Computed values

Task: estimate the r2SCAN+U shifted to the HSE06 gap result for LiAgNiF$_4$ (#74).
Answer: refractive index n$_a$ at 589 nm 1.58, refractive index along the b axis at 589 nm 1.57 and n (E ∥ c, λ = 589 nm) 1.57

Q: What does r2SCAN+rVV10 shifted to the HSE06 gap give for Ba3As4 (Fdd2)?
A: The refractive index n$_a$ at 589 nm is 4.88, the refractive index along the b axis at 589 nm is 3.27 and the n (E ∥ c, λ = 589 nm) is 3.20.

Q: What does r2SCAN shifted to the HSE06 gap give for Pb4HgF10 (R-3m)?
A: The ordinary index n$_o$ at 589 nm (E ⊥ c) is 1.83 and the n (E ∥ c, λ = 589 nm) is 1.84.

Q: What does r2SCAN+rVV10 shifted to the HSE06 gap give for Rb3Ag2CeCl9 (P-3m1, trigonal)?
A: The ordinary index n$_o$ at 589 nm (E ⊥ c) is 1.28 and the n (E ∥ c, λ = 589 nm) is 1.33.

Q: What does r2SCAN shifted to the HSE06 gap give for Li$_2$SrSbH (#63)?
A: The refractive index n$_a$ at 589 nm is 3.14, the refractive index along the b axis at 589 nm is 3.02 and the n (E ∥ c, λ = 589 nm) is 3.34.

Task: estimate the r2SCAN+rVV10 shifted to the HSE06 gap result for BaAgTaS4 (P21/m).
Answer: refractive index along the b axis at 589 nm 2.53, refractive index (589 nm, 23° from c) 2.60 and index of refraction at 38° to the a-axis for a wavelength of 589 nm 2.68

Q: What does r2SCAN+U+rVV10 shifted to the HSE06 gap give for Mn$_3$VBr$_8$ (#166)?
A: The ordinary index n$_o$ at 589 nm (E ⊥ c) is 2.02 and the n (E ∥ c, λ = 589 nm) is 1.96.

Task: estimate the r2SCAN shifted to the HSE06 gap result for Rb3PdH5 (P4/mbm).
Answer: ordinary index n$_o$ at 589 nm (E ⊥ c) 1.80 and n (E ∥ c, λ = 589 nm) 1.83

Q: What does r2SCAN shifted to the HSE06 gap give for SrAlSi$_5$O$_2$N$_7$ (#1)?
A: The principal refractive index at 589 nm (43° from b) is 1.88, the refractive index (589 nm, 45° from c) is 1.90 and the index of refraction at 41° to the a-axis for a wavelength of 589 nm is 1.91.

Q: What does r2SCAN shifted to the HSE06 gap give for YBiO$_4$ (#88)?
A: The ordinary index n$_o$ at 589 nm (E ⊥ c) is 2.44 and the n (E ∥ c, λ = 589 nm) is 2.33.

Task: estimate the r2SCAN+rVV10 shifted to the HSE06 gap result for ordered SBr$_{0.5}$Cl$_{0.5}$ (#1).
Answer: 589 nm index of refraction with vibration direction approximately normal to (100) 1.99, refractive index (589 nm, 14° from c) 2.17 and principal refractive index at 589 nm (13° from b) 2.55

Q: What does r2SCAN shifted to the HSE06 gap give for lithium phosphorodifluoridate (#15)?
A: The refractive index along the b axis at 589 nm is 1.38, the refractive index n$_a$ at 589 nm is 1.38 and the index of refraction at 589 nm for light polarized perpendicular to the ab-plane is 1.39.

Q: What does r2SCAN shifted to the HSE06 gap give for Ca$_2$PdO$_4$ (#55)?
A: The refractive index n$_a$ at 589 nm is 2.34, the refractive index along the b axis at 589 nm is 2.36 and the n (E ∥ c, λ = 589 nm) is 2.58.

Q: What does r2SCAN+rVV10 shifted to the HSE06 gap give for CsCu$_2$I$_3$ (#63)?
A: The refractive index n$_a$ at 589 nm is 2.12, the refractive index along the b axis at 589 nm is 2.15 and the n (E ∥ c, λ = 589 nm) is 2.15.

Task: estimate the r2SCAN shifted to the HSE06 gap result for Nd$_3$WO$_6$(BO$_3$) (#173).
Answer: ordinary index n$_o$ at 589 nm (E ⊥ c) 2.04 and n (E ∥ c, λ = 589 nm) 2.08

Q: What does r2SCAN+U+rVV10 shifted to the HSE06 gap give for MnFeCl$_4$ (#12)?
A: The index of refraction at 589 nm for light polarized perpendicular to the ab-plane is 1.85, the refractive index n$_a$ at 589 nm is 1.91 and the refractive index along the b axis at 589 nm is 1.92.

Task: estimate the r2SCAN shifted to the HSE06 gap result for Pb$_2$PtPuO$_6$ (#12).
Answer: 589 nm index of refraction with vibration direction approximately normal to (100) 2.91, refractive index along the b axis at 589 nm 3.04 and refractive index (589 nm, 6° from c) 3.55

Q: What does r2SCAN shifted to the HSE06 gap give for CaIn2O4 (Cmcm)?
A: The refractive index n$_a$ at 589 nm is 2.04, the refractive index along the b axis at 589 nm is 2.04 and the n (E ∥ c, λ = 589 nm) is 2.01.

Task: estimate the r2SCAN+rVV10 shifted to the HSE06 gap result for CaAu$_2$SnSe$_4$ (#23).
Answer: refractive index n$_a$ at 589 nm 3.17, refractive index along the b axis at 589 nm 2.83 and n (E ∥ c, λ = 589 nm) 3.08

Q: What does r2SCAN+U+rVV10 shifted to the HSE06 gap give for NiNCl2 (C2/m)?
A: The refractive index n$_a$ at 589 nm is 1.68, the refractive index along the b axis at 589 nm is 1.76 and the n (E ∥ c, λ = 589 nm) is 1.80.

Q: What does r2SCAN+rVV10 shifted to the HSE06 gap give for CsAgSnCl$_6$ (#149)?
A: The ordinary index n$_o$ at 589 nm (E ⊥ c) is 1.72 and the n (E ∥ c, λ = 589 nm) is 1.70.

Task: estimate the r2SCAN+rVV10 shifted to the HSE06 gap result for titanium triselenide (#11).
Answer: refractive index along the b axis at 589 nm 3.29, RI at 589 nm (close to the ab-plane normal) 3.54 and index of refraction at 5° to the a-axis for a wavelength of 589 nm 5.11

Task: estimate the r2SCAN shifted to the HSE06 gap result for Ti$_3$SnO$_8$ (#71).
Answer: refractive index n$_a$ at 589 nm 2.52, refractive index along the b axis at 589 nm 2.38 and n (E ∥ c, λ = 589 nm) 2.30

Task: estimate the r2SCAN shifted to the HSE06 gap result for Ba3Ta2O8 (R-3m).
Answer: ordinary index n$_o$ at 589 nm (E ⊥ c) 1.90 and n (E ∥ c, λ = 589 nm) 1.92

Q: What does r2SCAN+rVV10 shifted to the HSE06 gap give for C$_4$H$_8$Br$_2$N$_4$ (#14)?
A: The refractive index (589 nm, 55° from c) is 1.65, the index of refraction at 23° to the a-axis for a wavelength of 589 nm is 1.79 and the refractive index along the b axis at 589 nm is 1.80.

Task: estimate the r2SCAN+rVV10 shifted to the HSE06 gap result for ZrTe6Cl6 (Pbcm).
Answer: refractive index n$_a$ at 589 nm 3.08, refractive index along the b axis at 589 nm 2.95 and n (E ∥ c, λ = 589 nm) 3.40

Q: What does r2SCAN+rVV10 shifted to the HSE06 gap give for Ba$_3$GeN (#12)?
A: The n(589 nm) for E ⊥ bc is 3.13, the n (E ∥ c, λ = 589 nm) is 3.35 and the refractive index along the b axis at 589 nm is 3.64.

Task: estimate the r2SCAN+rVV10 shifted to the HSE06 gap result for MgSb$_2$Se$_4$ (#12).
Answer: index of refraction at 46° to the a-axis for a wavelength of 589 nm 3.23, refractive index (589 nm, 33° from c) 3.81 and refractive index along the b axis at 589 nm 3.97

Task: estimate the r2SCAN shifted to the HSE06 gap result for Rb2SrP4O12 (I-4).
Answer: ordinary index n$_o$ at 589 nm (E ⊥ c) 1.55 and n (E ∥ c, λ = 589 nm) 1.56

Task: estimate the r2SCAN+rVV10 shifted to the HSE06 gap result for RbTl$_3$Np$_2$Se$_6$ (#12).
Answer: index of refraction at 38° to the a-axis for a wavelength of 589 nm 2.76, refractive index along the b axis at 589 nm 2.91 and refractive index (589 nm, 51° from c) 3.03

Q: What does r2SCAN shifted to the HSE06 gap give for SrGa2As2 (P2/m)?
A: The refractive index n$_a$ at 589 nm is 3.93, the refractive index along the b axis at 589 nm is 4.13 and the index of refraction at 589 nm for light polarized perpendicular to the ab-plane is 4.15.

Task: estimate the r2SCAN+rVV10 shifted to the HSE06 gap result for K$_2$Cr$_2$GeSe$_6$ (#12).
Answer: RI at 589 nm (close to the ab-plane normal) 2.78, refractive index along the b axis at 589 nm 2.86 and index of refraction at 6° to the a-axis for a wavelength of 589 nm 3.04